DFT results

crystal; method; remark; result
the reaction cyclo[CH(CH(CH3)2)CH2CH2CH(CH3)CH2CH2]* → cyclo[C(CH(CH3)2)CH2CH2CH(CH3)CH2CH2]* + H* on Ru(10-11); rev-vdW-DF2; a lower path, on which other bonds change too, may exist; "C-H distance in the transition state (breaking bond) 1.63 Å; magnitude of the transition state's imaginary frequency (rigid slab) 765 cm-1; net Bader charge on the adsorbate in the transition state -0.12 e; zero-point correction to the forward barrier -0.18 eV"
surface reaction CCHCHCHC* + O* ⟶ CCHCHCC* + OH* on the Ir(211) slab; rev-vdW-DF2; -; "C-H distance in the transition state (breaking bond) 2.67 Å; H-O distance in the transition state (forming bond) 0.98 Å; magnitude of the transition state's imaginary frequency (rigid slab) 96 cm-1; net Bader charge on the adsorbate in the transition state -1.11 e; zero-point correction to the forward barrier -0.04 eV"
HN(CH3)2(ads) → CH3NHCH2(ads) + H(ads) on the Rh(111) surface; rev-vdW-DF2; -; "C-H distance in the transition state (breaking bond) 1.46 Å; magnitude of the transition state's imaginary frequency (rigid slab) 954 cm-1; net Bader charge on the adsorbate in the transition state 0.13 e; zero-point correction to the forward barrier -0.16 eV"
the reaction Mo(CH2CHCH2)* + O* → Mo(CH2CHCH)* + OH* on Mo(110); rev-vdW-DF2; -; "C-H distance in the transition state (breaking bond) 1.51 Å; H-O distance in the transition state (forming bond) 1.24 Å; magnitude of the transition state's imaginary frequency (rigid slab) 1456 cm-1; net Bader charge on the adsorbate in the transition state -1.87 e; zero-point correction to the forward barrier -0.11 eV"